Simulation summary

(101) surface of α-cristobalite SiO₂ with 4.9 Q³ silanols/nm², band of the bend of CH bonded to two C and Ru (mixed with the wag of CH2 bonded to two C; the 3rd highest in wavenumber of 8 such; one mode per cell) at the reacting site after the step Ru(chd)(CO)3 → Ru(chd)(CO)2* + CO (chd = 1,3-cyclohexadiene), slab model with a cell area of 1.6 nm² | r2SCAN+rVV10 (remark: such values missed their lab check in r2SCAN+rVV10; the product may have lower forms) | harmonic wavenumber 1157 1/cm